DFT results

| crystal | space group | theory | enthalpy of formation [eV atom⁻¹] |
|---|---|---|---|
| Ru3NdB2 | P6/mmm | r²SCAN | -0.45 |
| Mo3Ta | P21/m | r²SCAN | -0.13 |
| SnPdMg4 | C2/c | r²SCAN | -0.33 |
| IrTa2Si2 | C2/m | r²SCAN | -0.64 |
| AgRb3Se2 | R-3c | r2SCAN+rVV10 | -1.03 |
| Bi3O4Br | Pnna | r²SCAN | -1.29 |
| SnInLiSe4 | I-4 | r2SCAN+rVV10 | -0.75 |
| Sn2Fe3Ni3Li4O16 | Cm | r2SCAN+U | -1.61 |
| Rb2PdBr3Cl | Amm2 | r2SCAN+rVV10 | -1.42 |
| Ta3CAs | Cmcm | r²SCAN | -0.56 |
| FeHfSi2 | Immm | r²SCAN | -0.58 |
| Pt4RbO8 | R-3m | r²SCAN | -0.71 |
| GaIr2Sc | Fm-3m | r²SCAN | -0.87 |
| InVCo2 | P4/mmm | r²SCAN | -0.06 |
| Ag2MgInS4 | I-4 | r²SCAN | -0.64 |
| Ag13As3O12I4 | P21/m | r²SCAN | -0.64 |
| Mn2Pd4Cu3 | C2/m | r²SCAN | -0.30 |
| AlZn4Ag3Sr2 | P-4m2 | r²SCAN | -0.22 |
| Ca2AlSi2 | P4/mbm | r²SCAN | -0.46 |
| Rh3Ta2MgSb3 | Cc | r²SCAN | -0.66 |
| ZnIr4Ca2P3 | P-4m2 | r²SCAN | -0.85 |
| InFeO3 | Pnma | r2SCAN+U | -1.76 |
| IrHfK2O6 | Fm-3m | r²SCAN | -2.08 |
| SnTh3C | Cmcm | r²SCAN | -0.49 |